First-principles data

DFT-r2SCAN predicts that interstitial F next to interstitial H in wurtzite GaN (P63mc) (charge 0, Cs symmetry, local vibrational mode: the highest of 8, mainly a stretch of N-H) has a deuterium isotopic shift Δν in the harmonic approximation (D substituted for the defect H) of -965.3 cm^-1, a H/D wavenumber ratio in the harmonic approximation on deuteration of the defect of 1.373 and a harmonic ¹⁴N → ¹⁵N isotope shift for an N atom 1.01 Å from the defect H atom of -7.0 cm^-1.

DFT-r2SCAN gives the C_i-N_i associate in 4H-silicon carbide (P63mc, #186) (4H polytype, charge -1, C1 symmetry, local vibrational mode: the 4th highest of 7) (remark: may lie within the host's longitudinal optical band) a harmonic vibrational frequency shift on substituting ¹³C for the defect's ¹²C of -5.0 cm^-1 and an isotope shift of the harmonic wavenumber (¹³C in place of ¹²C at a nearby C) of -11.8 cm-1.

DFT-r2SCAN predicts that the Ca_Hf-H_i associate in monoclinic hafnium oxide (P21/c, #14) (charge -1, C1 symmetry, local vibrational mode: the 2nd highest of 3, a bend or wag of H across its bond to O) has a deuterium isotopic shift Δν in the harmonic approximation (D substituted for the defect H) of -351.9 cm^-1 and a H/D wavenumber ratio in the harmonic approximation on deuteration of the defect of 1.390.

DFT-r2SCAN predicts that H_i in hexagonal boron nitride (at the measured lattice, charge -1, C3v symmetry, local vibrational mode: the only one, mainly a stretch of B-H) has a deuterium isotopic shift Δν in the harmonic approximation (D substituted for the defect H) of -691.2 cm^-1, a H/D wavenumber ratio in the harmonic approximation on deuteration of the defect of 1.371 and a Δω_harm (¹¹B → ¹⁰B, one B at 1.21 Å from the defect H atom) of 7.1 cm^-1.

DFT-r2SCAN predicts that the Si_Ga-V_In associate in monoclinic IGZO (InGaZnO4) (P2/m, #10) (Ga and Zn ordered in rows, charge -2, C1 symmetry, local vibrational mode: the 4th highest of 4, mainly a stretch of O-Si) (remark: its lab check passed, but had no case like this) has a ²⁸Si→³⁰Si isotope shift of the harmonic frequency for the defect's Si atom of -4.1 cm^-1 and a harmonic wavenumber shift Δν for ¹⁸O-for-¹⁶O substitution at one oxygen atom 1.68 Å from the defect's silicon of -23.9 cm^-1.

DFT-r2SCAN gives Si on Zr's site in monoclinic ZrO2 (P21/c) (charge 0, C1 symmetry, local vibrational mode: the 3rd highest of 3) (remark: its lab check passed, but had no case like this; the structure may be metastable in r2SCAN; may lie within the host's longitudinal optical band) a ²⁸Si→³⁰Si isotope shift of the harmonic frequency for the defect's Si atom of -9.7 cm^-1.

DFT-r2SCAN predicts that the Zn_Al-H_i associate in alpha-alumina (charge 0, C1 symmetry, local vibrational mode: the 3rd highest of 3, a bend or wag of H across its bond to O) has a harmonic wavenumber shift Δν for ¹⁸O-for-¹⁶O substitution at one oxygen atom 0.99 Å from the defect's hydrogen of -3.9 cm^-1.

DFT-r2SCAN predicts that the B_Si-Sn_Si associate in silicon (Si) (charge -1, C3v symmetry, local vibrational mode: the 2nd highest of 2) has a change in harmonic wavenumber when the defect's boron-11 atom is replaced by boron-10 of 23.2 cm^-1.